Simulation summary

| Formula | Space group | Functional | Distance to the next valence band [eV] |
|---|---|---|---|
| CsSbBr₆ | C2/m, #12 | r²SCAN+rVV10 | 0.13 |
| Mg₂GaO₅B | Pbam, #55 | r²SCAN | 0.00 |
| MgSiAsP | I2₁2₁2₁, #24 | r²SCAN | 0.18 |
| rhodium vanadium oxide (RhVO₄) | Cmcm, #63 | r²SCAN | 0.39 |
| Rb3Tb2HoTe6 | C2/m | r²SCAN+rVV10 | 0.00 |
| barium silver arsenide (Ba₈AgAs₅) | I4̄, #82 | r²SCAN+rVV10 | 0.01 |
| CsNaTe | P4/nmm | r²SCAN+rVV10 | 0.00 |
| lithium indium selenide (LiInSe₂) | Pna2₁, #33 | r²SCAN+rVV10 | 0.01 |
| rubidium cerium samarium sulfide (Rb₃CeSm₃S₈) | R3̄m, #166 | r²SCAN+rVV10 | 0.00 |
| Ce₂N₂Te | I4/mmm, #139 | r²SCAN | 0.00 |
| lithium mercury gallium sulfide (LiHg₂GaS₄) | I4̄2m, #121 | r²SCAN | 0.00 |
| cerium silver vanadium oxide (CeAgVO₅) | C2/c, #15 | r²SCAN | 0.00 |
| C₂₀H₂₄Cl₄N₆Zn₂ | P1̄, #2 | r²SCAN+rVV10 | 0.01 |
| yttrium hafnium cobalt arsenide (YHfCoAs₂) | P6₃mc, #186 | r²SCAN | 0.23 |
| Ag₆SeSF₂ | P1, #1 | r²SCAN | 0.50 |
| cesium lanthanum copper sulfide (CsLa₂CuS₄) | Cmcm, #63 | r²SCAN+rVV10 | 0.00 |
| zinc indium selenide (ZnIn₂Se₄) | Fd3̄m, #227 | r²SCAN+rVV10 | 0.00 |
| Rb2BaPb2S4 | C2/m | r²SCAN+rVV10 | 0.56 |
| Cs4Rb2Zn2O5 | C2/m | r²SCAN | 0.00 |
| LaAgSnSe3 | Cmcm | r²SCAN+rVV10 | 0.00 |
| Rb₂CeB₂O₆ | R3̄m, #166 | r²SCAN | 0.39 |
| Cu₂SiO₃ | Cmc2₁, #36 | r²SCAN | 0.00 |
| C₁₀H₈Br₄N₂Pt | Pc, #7 | r²SCAN+rVV10 | 0.02 |
| Na₂N₂O₃·H₂O | Pbcm, #57 | r²SCAN | 0.00 |